DFT results

PBEsol on HSE06 geometries predicts that tantalum in an interstitial position in diamond cubic Si (space group Fd-3m, #227) (charge +1, spin 1, about C3v symmetry, nucleus: Si with 4 Si at 2.33 to 2.46 Å and 1 Ta at 2.44 Å, 2.44 Å from the atom with the most spin) (remark: the ground state is unsure; sensitive to the k-mesh) has a Voronoi spin population of the atom of 0.041 electrons.